crystal, space group, case, theory, remark, result
NiAl, "Pm-3m, #221", "Re randomly substituted for Ni, 2.8 defects per 100 lattice sites, i.e. 6% of the Ni sublattice", PBEsol, -, typical d_NN(Re–Re) 4.51 Å; typical separation of Re from its nearest Ni neighbour 2.87 Å; typical separation of Re from its nearest Al neighbour 2.52 Å; typical d_NN(Ni–Ni) 2.83 Å; typical separation of Ni from its nearest Al neighbour 2.46 Å; typical d_NN(Al–Al) 2.84 Å
unsupported (001) nanosheet of 6 cation layers taken from the Pbcn polymorph of GeO2 (isostructural with α-PbO2), -, "planes indexed in a 4.3 × 5.3 × 4.8 Å lattice, (2×1) surface mesh, loading of 2 H2O/46 Å² on each face", r2SCAN+rVV10, not checked against measurements; sensitive to the arrangement of H; the k-mesh can miss a band edge, energy from the valence band maximum to the vacuum level (average of both surfaces) 7.39 eV; electron affinity referenced to the mean vacuum level of the two surfaces 4.78 eV; computed bandgap (counting any surface states) 2.61 eV
an O vacancy with added F near the interface of amorphous La2O3 on amorphous SiO2, -, 6.1 Å into the amorphous La2O3 from interface 1, HSE06, one site in one model; a nearby site is lower; a lower state of another sort isn't counted; a lower structure may be missing; includes a wider rearrangement of the stack; not checked against measurements, "E_bind of F (isolated-atom reference, positive = stable against loss of the atom), same charge +2 with and without the atom 4.57 eV; dissociation energy for release of a free F atom, E_F at midgap of a-La2O3 6.05 eV"
HfO2 on Al2O3 (both amorphous), -, O atom (bonded to 3 Al at 1.74 to 1.88 Å; 2.5 Å from the defect's centre; 2.0 Å into the amorphous Al2O3 from the interface) at an O vacancy (charge +2; 0.1 Å into the amorphous Al2O3 from the interface) in a stack, PBEsol ΔSCF on HSE06 geometries, atoms' shifts narrowly missed their lab check; one small model of the interface; includes a wider rearrangement of the stack; atoms move off their sites; a lower structure may be missing, "XPS binding-energy shift of O 1s from the same atom's defect-free value 0.41 eV; initial-state component of the O 1s CLS vs. the same atom in the defect-free cell 0.45 eV; O 1s ΔBE, final-state part (with defect minus without, same atom) -0.04 eV"
alpha-GaN, -, "Fe_Ga–V_Ga complex, spin state with total moment 2 μB for defect charge 0 and 3 μB for defect charge -1", HSE06, the spin is unsure; may be a broken-symmetry spin state; such values missed their lab check, emission linewidth at 0 K for hole capture by the -1 charge state 0.34 eV
"bare CoSi2(111), ending in a Si-Co-Si trilayer", -, "ordered monolayer of the amine C6H7N (R-NH2 → RNH2*, R = phenyl), 4.1 molecules per nm², 2 per cell", optB88-vdW on rev-vdW-DF2 geometries, not checked against measurements; noisy by about 0.05 eV, work function of the surface without the monolayer 5.31 eV
bare Re(0001), -, "ordered monolayer of the amine C12H27N (R-NH2 → RNH2*, R = dodecyl), 3.81 molecules per nm², 1 per cell", rev-vdW-DF2, this kind of calculation missed its lab check; such tilts were far too large, chain tilt angle from the surface normal 49 degrees
a-InZnO (In:Zn = 1:2), -, "Zn atom (bonded to 4 O; 2.34 Å from the defect) at interstitial H (charge +1; as a hydroxyl; nearest metals Zn at 2.3 Å, Zn at 2.4 Å, In at 2.5 Å, Zn at 2.5 Å and Zn at 2.6 Å)", HSE06 on r2SCAN geometries, such values missed their lab check; a learned potential made the glass, C_Q(⁶⁷Zn) -13.6 MHz
gaseous CuMe2, -, name: dimethylcopper, G0W0@ωB97X-D3(BJ)//ωB97X-D3(BJ), not checked against measurements, "vertical ionization energy from occupied level 13 (counted from the HOMO, degenerate levels as one) 13.8 eV; vertical ionization energy from occupied level 14 (counted from the HOMO, degenerate levels as one) 13.9 eV; vertical ionization energy from occupied level 15 (counted from the HOMO, degenerate levels as one) 14.0 eV; vertical ionization energy from occupied level 16 (counted from the HOMO, degenerate levels as one) 21.6 eV; vertical ionization energy from occupied level 17 (counted from the HOMO, degenerate levels as one) 21.9 eV"
cubic diamond (C), -, "B_C–Si_C complex, charge 0, spin 1/2, about C3v symmetry, nucleus: C with 4 C at 1.53 to 1.55 Å, 4.2 Å from the atom with the most spin, mean of 3 alike", DD-PBE0 on HSE06 geometries, -, ¹³C isotropic hyperfine parameter a_iso 5.09 MHz; ¹³C anisotropic hyperfine parameter b (A∥ = a + 2b) 2.29 MHz; spin density integrated over the atom's Voronoi cell 0.015 electrons
volume diffusion of zinc in ruthenium, -, -, RPBE, the same calculation in r2SCAN missed its lab check, E_m of the substitutional Zn–Ru vacancy pair 2.02 eV
amorphous SiO2 surface bearing 1.4 free OH groups per square nanometer, -, "etch step (*O)SiF3 + H2O(g) → *OH + SiF3(OH)(g) (H2O breaking the last Si-O back bond; once the site has reacted with 2 HF), Si center with bond distances of 1.56, 1.57 and 1.58 Å to F and 1.59 Å to O before reaction, 1.59 Å bond cleaved, 1.45 nm² simulation cell", transition-state theory on HSE06-D3(BJ)//r2SCAN+rVV10 with a ωB97M-V cluster correction, "r2SCAN+rVV10 missed its lab check on barriers; a higher saddle may lie on the way; one patch of a glass that a learned potential made; one site of one small amorphous model; the surface is metastable, as it has a lower form", "base-10 logarithm of the reaction rate in s⁻¹ per unoccupied site, starting from the gaseous reactant at 1 Torr and 25 °C -8.0; base-10 logarithm of the reaction rate in s⁻¹ per unoccupied site, starting from the gaseous reactant at 1 Torr and 250 °C -4.0; base-10 logarithm of the reaction rate in s⁻¹ per unoccupied site, starting from the gaseous reactant at 1 Torr and 600 °C -1.8; log base 10 of the per-second reaction rate constant of the adsorbed species at 25 °C -5.8; log base 10 of the per-second reaction rate constant of the adsorbed species at 250 °C 1.7; log base 10 of the per-second reaction rate constant of the adsorbed species at 600 °C 5.6"
Si-H oxidation in SiH(GeH3)(OH)-H (SiGe model cluster) by CH3COOOH(aq), -, "3 additional explicit water molecules, 1 M etchant, stepwise oxidation", r2SCAN-D4/SMD//B3LYP-D4, this method missed its lab check; the change with temperature is unreliable, log10 of the Eyring rate constant per bond (s⁻¹) at 80 °C and 1 M etchant 3.1
ZnO (P63mc) with I on 1.39% of the O sites (5.9×10²⁰ cm⁻³), -, "periodic array of neutral dopants, at the undoped r2SCAN lattice, no spin-orbit coupling", LAK on r2SCAN geometries, not checked against measurements, E_F − E_CBM 0.832 eV
"amorphous Si2N2O with 1.7 NH2, 3.4 OH and 3.4 NH per nm²", -, "etch step (*NH)(*O)SiF2 + HCl(g) → (*O)SiClF2···*NH2 (HCl adding across the Si-N back bond; once the site has reacted with 1 HF), at the Si that starts bonded to F at 1.58, F at 1.60, O at 1.62 and N at 1.68 Å, 1.18 nm² cell", r2SCAN+rVV10, "this method missed its lab check on barriers; a higher saddle may lie on the way; a proton is already shared or passed in the adsorbed state; its edge-sharing tetrahedra may be unusually reactive; one patch of a glass that a learned potential made; one site of one small amorphous model; other bonds change too; the saddle covers only a later part of the step; the surface is metastable, as it has a lower form", E(TS) − E(adsorbed reactants) 0.81 eV
a-Ga2O3, -, "Ga atom (bonded to 4 O at 1.82 to 1.88 Å) (the lower in coupling of 2 such), pristine structure from quench run 6", LAK on r2SCAN geometries, "such values missed their lab check; a learned potential made the glass; the sign means little, as η is near 1", ⁷¹Ga quadrupolar coupling constant C_Q -11.4 MHz
Cr/Pt(100) (single adatom), -, -, PBEsol, the same calculation in r2SCAN+rVV10 missed its lab check on barriers, E_a for hopping along the fast-diffusion direction 1.065 eV; activation energy for adatom exchange with a surface atom 0.460 eV
amorphous Ru72B28 with one Ru atom replaced by Bi, -, mean of the per-site values, RPBE on r2SCAN geometries, the same calculation in r2SCAN missed its lab check; a learned potential made the glass; other atoms move most in some hops; some hops end in hardly any well; some hops differ from the host atom's; only 1 site gave a value; sites were chosen for an easy hop of the host's atom, vacancy-hop activation energy relative to Ru self-diffusion (migration barrier difference minus binding energy) -1.89 eV
WSi2, "I4/mmm, #139", Si_i, PBEsol, the same calculation in r2SCAN missed its lab check on diffusion in compounds; may not be converged with the cell's size, "basal-plane diffusion activation energy Q, E_f + E_m, stoichiometric composition at 300 °C 6.33 eV; Q∥c (formation plus migration), stoichiometric crystal at 300 °C 8.23 eV"
nitrogen at the [1-10] tilt Σ11 (113) symmetric coincidence-site-lattice grain boundary in FCC Au, -, solute coverage of one atom per 0.71 nm², RPBE, only its sign in r2SCAN was checked against measurements, "Δ(2γ_int) per solute atom in the Rice-Wang model, solute at its most stable site on either fracture surface (negative = embrittling) -0.92 eV"
N2H4 on Br/Mo(321) at an Br precoverage of 6.3 atoms/nm², -, periodic surface cell of 1.11 square nanometres, r2SCAN+rVV10//rev-vdW-DF2, the same calculation in rev-vdW-DF2 missed its lab check on clean surfaces, "binding energy to the surface (negative if bound) -1.69 eV; change in adsorbate binding energy from the clean surface (positive = weakened, negative = strengthened) 0.36 eV"
oxidative attack of H2SO5 on the Si–Si bond of Si(SiH3)2F–SiH3 (a cluster representing silicon) in water, -, "3 extra waters included explicitly, relative to the preassociated etchant at 1 M, multistep oxidation path", r2SCAN-D4/SMD//B3LYP-D4, this method missed its lab check; the change with temperature is unreliable, log10 of the per-bond transition state theory rate in s⁻¹ at 80 °C with 1 M preformed etchant complex -1.3; log10 of the per-bond transition state theory rate in s⁻¹ at 130 °C with 1 M preformed etchant complex -0.8
mono-Cl-terminated Si(100)-(2×1) (one Cl bonded to each dimer atom), -, "etch step (*Ge)2(*SiCl)SiCl + Cl(g) → (*Ge)(*SiCl)SiCl2 + *Ge• (Cl• breaking the Si-Ge back bond, from the Si side; Ge in place of two of the site's Si neighbours), in-plane supercell area: 1.18 nm2", HSE06-D3(BJ)//r2SCAN+rVV10 with a ωB97M-V cluster correction, not checked against measurements; without the halogen atom's spin-orbit coupling, "adsorption energy of the reactant in the initial state, negative when bound -0.12 eV"
a-InGaO (In:Ga = 3:1), -, "In atom (bonded to 5 O; to 6 O without the defect; 3.36 Å from the defect) at an O vacancy holding two H (charge 0; as two H on metals; the missing O was bonded to 2 In and 2 Ga; nearest metals Ga at 1.8 Å, In at 2.3 Å, Ga at 2.5 Å, In at 2.6 Å and Ga at 3.5 Å)", r²SCAN, "such values missed their lab check, which had only other elements; a learned potential made the glass", ¹¹⁵In NMR quadrupolar coupling parameter C_Q 275 MHz; electric-field-gradient (EFG) asymmetry η 0.75